According to HSE06, CaHBr2 [P-1] has a lattice parameter a of 4.288 Å, a b-axis length of 7.430 Å and a unit cell dimension c of 10.06 Å. According to r2SCAN, Pt replacing Ir (Pt_Ir) (site 1 of 3) in Ir₅Al [Cmmm, No. 65] (on 1 of 30 sublattice sites) has a lattice parameter a of 3.842 Å, a b-axis length of 11.61 Å, a unit cell dimension c of 3.807 Å, a mean distance between the dopant and its 12 nearest neighbours of 2.741 Å and a ΔV/V (per-atom volumes) of 0.201 %. According to r2SCAN, FeAuSb₄ [P2₁/c, No. 14] has a lattice parameter a of 6.452 Å, a b-axis length of 6.457 Å and a unit cell dimension c of 6.536 Å. At the r2SCAN level, magnesium selenide (MgSe) [R3m, No. 160] shows a lattice parameter a of 4.216 Å and a unit cell dimension c of 30.75 Å.